Computed values

- rhombohedral sodium lithium lead chloride NaLiPb₂Cl₆ in R3: r²SCAN+rVV10 avg. Bader charge (Na) 0.87 e, avg. Bader charge (Li) 0.92 e, avg. Bader charge (Pb) 1.35 e, avg. Bader charge (Cl) -0.75 e